Computed values

According to HSE06, Se incorporated on the O sublattice in monoclinic hafnium dioxide (O site, CN = 3 (Hf), d_avg = 2.08 Å, M = 0 μB (q = +4), 1 μB (q = +3), metastable at q = +4) (remark: it has rearranged away from the named sites; one charge is never the lowest (negative U); such barriers missed their lab check, and real ones can be far lower) has a classical capture barrier from the configuration-coordinate curves (electron capture at charge +4) of 1.79 eV and a Marcus capture barrier (electron capture at charge +4) of 0.56 eV. At the harmonic transition-state theory on rev-vdW-DF2 level, the reaction IrH(PF₃)₄* → IrH(PF₃)₃* + PF₃* on Si-terminated IrSi(011) (axes b < a < c) (remark: this method missed its lab check on barriers; no saddle, as the path falls straight to the products) shows a log10 of the forward rate constant in s⁻¹ (200 °C) of 9.5, a log10 of the forward rate constant in s⁻¹ (300 °C) of 10.1, a log10 of the forward rate constant in s⁻¹ (400 °C) of 10.5, a log10 of the backward rate constant in s⁻¹ (300 °C, per site at unit coverages) of -7.6 and a log10 of the reaction probability per collision from the gas (300 °C) of -1.2.